Calculated properties

We ran optPBE-vdW on Ce2PtRh5B2 [I4/mmm] and found that its net magnetization is 0.11 μB/atom.